DFT results

DFT-HSE06 gives Mg2Co3O8 (P-1, no. 2) a clamped-ion dielectric permittivity ε(∞) of 6.34, an optical index n of 2.52, an optical anisotropy Δn of 0.824, an electronic zero-frequency reflectivity R(0) of 0.186 and an optical polarizability of 19.2 Å³ per formula unit.

r2SCAN+U and PBEsol+U gives Bi2CoMnO6 (C2/c, no. 15) a clamped-ion dielectric permittivity ε(∞) of 9.32, a lattice contribution to the static dielectric constant of 37.3, an optical index n of 3.05, an optical anisotropy Δn of 0.130, an electronic zero-frequency reflectivity R(0) of 0.256 and an optical polarizability of 20.9 Å³ per formula unit.

r2SCAN+U and HSE06 gives Ba3MnHf2O9 (P-3m1, no. 164) a clamped-ion dielectric permittivity ε(∞) of 4.88, a lattice contribution to the static dielectric constant of 23.4, an optical index n of 2.21, an optical anisotropy Δn of 0.008, an electronic zero-frequency reflectivity R(0) of 0.142 and an optical polarizability of 27.4 Å³ per formula unit.

DFT-r2SCAN gives Ca4GeN4 (P-1, no. 2) a clamped-ion dielectric permittivity ε(∞) of 5.51, a lattice contribution to the static dielectric constant of 10.6, an optical index n of 2.35, an optical anisotropy Δn of 0.073, an electronic zero-frequency reflectivity R(0) of 0.162 and an optical polarizability of 19.6 Å³ per formula unit.

DFT-r2SCAN predicts that Cu2P7 (C2/m, no. 12) has a clamped-ion dielectric permittivity ε(∞) of 12.8, a lattice contribution to the static dielectric constant of 0.32, an optical index n of 3.58, an optical anisotropy Δn of 0.045, an electronic zero-frequency reflectivity R(0) of 0.317 and an optical polarizability of 30.4 Å³ per formula unit.

r2SCAN+U and HSE06 predicts that SmFe3(BO3)4 (R32, no. 155) has a clamped-ion dielectric permittivity ε(∞) of 3.86, a lattice contribution to the static dielectric constant of 14.4, an optical index n of 1.97, an optical anisotropy Δn of 0.083, an electronic zero-frequency reflectivity R(0) of 0.106 and an optical polarizability of 23.6 Å³ per formula unit.

DFT-HSE06 gives KHAs2O6 (P21/c, no. 14) a clamped-ion dielectric permittivity ε(∞) of 2.65, an optical index n of 1.63, an optical anisotropy Δn of 0.051, an electronic zero-frequency reflectivity R(0) of 0.057 and an optical polarizability of 11.4 Å³ per formula unit.

DFT-r2SCAN gives Ba2Ag2TeSF2 (P4mm, no. 99) a clamped-ion dielectric permittivity ε(∞) of 5.18, a lattice contribution to the static dielectric constant of 9.83, an optical index n of 2.28, an optical anisotropy Δn of 0.276, an electronic zero-frequency reflectivity R(0) of 0.152 and an optical polarizability of 25.7 Å³ per formula unit.

DFT-HSE06 gives PtSnSe (P213, no. 198) a clamped-ion dielectric permittivity ε(∞) of 20.1, an optical index n of 4.48, an optical anisotropy Δn of 0.000, an electronic zero-frequency reflectivity R(0) of 0.403 and an optical polarizability of 13.0 Å³ per formula unit.

DFT-HSE06 gives Mg2GaPN4 (Pmn21) a clamped-ion dielectric permittivity ε(∞) of 4.22, an optical index n of 2.05, an optical anisotropy Δn of 0.106, an electronic zero-frequency reflectivity R(0) of 0.119 and an optical polarizability of 10.9 Å³ per formula unit.

DFT-HSE06 gives MgInMoO4 (Imma) a clamped-ion dielectric permittivity ε(∞) of 4.08, an optical index n of 2.02, an optical anisotropy Δn of 0.210, an electronic zero-frequency reflectivity R(0) of 0.114 and an optical polarizability of 10.6 Å³ per formula unit.

DFT-r2SCAN predicts that Tb2O2Te (I4/mmm, no. 139) has a clamped-ion dielectric permittivity ε(∞) of 6.34, a lattice contribution to the static dielectric constant of 15.4, an optical index n of 2.52, an optical anisotropy Δn of 0.293, an electronic zero-frequency reflectivity R(0) of 0.186 and an optical polarizability of 14.8 Å³ per formula unit.

r2SCAN+U and PBEsol+U predicts that double perovskite NiMnIn2O6 has a clamped-ion dielectric permittivity ε(∞) of 7.03, a lattice contribution to the static dielectric constant of 17.3, an optical index n of 2.65, an optical anisotropy Δn of 0.065, an electronic zero-frequency reflectivity R(0) of 0.205 and an optical polarizability of 16.6 Å³ per formula unit.

DFT-HSE06 gives SrCrSn(PO4)3 (R-3, no. 148) a clamped-ion dielectric permittivity ε(∞) of 2.86, an optical index n of 1.69, an optical anisotropy Δn of 0.026, an electronic zero-frequency reflectivity R(0) of 0.066 and an optical polarizability of 21.1 Å³ per formula unit.

r2SCAN and HSE06 predicts that CaAgF4 (I4/mcm, no. 140) has a clamped-ion dielectric permittivity ε(∞) of 2.61, a lattice contribution to the static dielectric constant of 4.32, an optical index n of 1.62, an optical anisotropy Δn of 0.078, an electronic zero-frequency reflectivity R(0) of 0.056 and an optical polarizability of 6.85 Å³ per formula unit.

r2SCAN+U and HSE06 predicts that GaCrTeO6 (P42nm, no. 102) has a clamped-ion dielectric permittivity ε(∞) of 4.24, a lattice contribution to the static dielectric constant of 6.68, an optical index n of 2.06, an optical anisotropy Δn of 0.131, an electronic zero-frequency reflectivity R(0) of 0.120 and an optical polarizability of 11.6 Å³ per formula unit.

r2SCAN and r2SCAN+rVV10 gives Cd(H2PO3)2·H2O (P-1, no. 2) a clamped-ion dielectric permittivity ε(∞) of 2.59, a lattice contribution to the static dielectric constant of 3.42, an optical index n of 1.61, an optical anisotropy Δn of 0.070, an electronic zero-frequency reflectivity R(0) of 0.055 and an optical polarizability of 13.4 Å³ per formula unit.

DFT-r2SCAN gives α-NaVO3 (C2/c) a clamped-ion dielectric permittivity ε(∞) of 3.17, a lattice contribution to the static dielectric constant of 3.44, an optical index n of 1.78, an optical anisotropy Δn of 0.211, an electronic zero-frequency reflectivity R(0) of 0.079 and an optical polarizability of 6.93 Å³ per formula unit. Measurements on NaVO3 (β, metamunirite, Pnma) find a refractive index of 1.78 (at 589 nm, least principal value).

DFT-r2SCAN predicts that ZnCN2 (R-3m, no. 166) has a clamped-ion dielectric permittivity ε(∞) of 4.49, a lattice contribution to the static dielectric constant of 11.8, an optical index n of 2.12, an optical anisotropy Δn of 0.762, an electronic zero-frequency reflectivity R(0) of 0.129 and an optical polarizability of 5.44 Å³ per formula unit.

r2SCAN+rVV10 and HSE06 gives MnSnS4 (P2/m, no. 10) a clamped-ion dielectric permittivity ε(∞) of 9.64, a lattice contribution to the static dielectric constant of 6.70, an optical index n of 3.11, an optical anisotropy Δn of 1.342, an electronic zero-frequency reflectivity R(0) of 0.263 and an optical polarizability of 22.4 Å³ per formula unit.

r2SCAN+rVV10 and HSE06 predicts that C8H10CoN4O6S2 (P-1) has a clamped-ion dielectric permittivity ε(∞) of 3.26, a lattice contribution to the static dielectric constant of 2.25, an optical index n of 1.80, an optical anisotropy Δn of 0.424, an electronic zero-frequency reflectivity R(0) of 0.082 and an optical polarizability of 30.8 Å³ per formula unit.

DFT-r2SCAN gives Cd(BH4)2 (P42nm, no. 102) (remark: has imaginary modes) a clamped-ion dielectric permittivity ε(∞) of 2.97, an optical index n of 1.72, an optical anisotropy Δn of 0.024, an electronic zero-frequency reflectivity R(0) of 0.071, an optical polarizability of 9.88 Å³ per formula unit and a maximum polar-mode LO frequency ωLO of 2548 cm⁻¹.

DFT-r2SCAN predicts that AgSc(CO3)2 (C2/c, no. 15) has a clamped-ion dielectric permittivity ε(∞) of 3.52, a lattice contribution to the static dielectric constant of 6.94, an optical index n of 1.88, an optical anisotropy Δn of 0.125, an electronic zero-frequency reflectivity R(0) of 0.093 and an optical polarizability of 12.0 Å³ per formula unit.

DFT-HSE06 predicts that BiSc2SbO8 (Cmmm, no. 65) has a clamped-ion dielectric permittivity ε(∞) of 4.35, an optical index n of 2.09, an optical anisotropy Δn of 0.216, an electronic zero-frequency reflectivity R(0) of 0.124 and an optical polarizability of 18.7 Å³ per formula unit.